formula	space group	theory	ΔHf [eV per atom]
Ge1 Ni3 S4	C2, No. 5	DFT (r2SCAN)	-0.41